## TaN (space group P-6m2), interstitial B, another low site, B next to 3 N, 1.70 Å from the nearest ideal N site
PBEsol on rescaled r2SCAN geometries results
remark: not checked against measurements
relative energy (above r2SCAN's most stable site, which has B next to 1 N, host N displaced off the lattice sites; without zero-point energy): -0.41 eV

## gold dialuminide (space group Fm-3m), fluorine interstitial defect, another low site, F next to 2 Al, 1.50 Å from the nearest ideal Al site
RPBE on rescaled r2SCAN geometries results
remark: not checked against measurements
energy relative to the most stable r2SCAN site (F with 2 Al neighbors) excluding zero-point energy: 0.09 eV